Calculated properties

LaScSe2 in R3m, rhombohedral by PET-MAD-S 1.6 (machine-learned potential) (remark: without LO-TO splitting) => highest phonon wavenumber at q = 0 (without LO–TO splitting) 227 cm^-1
Al2O11Sn4 in P-1, triclinic by HSE06+D3(BJ) (remark: without LO-TO splitting) => highest phonon wavenumber at q = 0 (without LO–TO splitting) 1039 cm^-1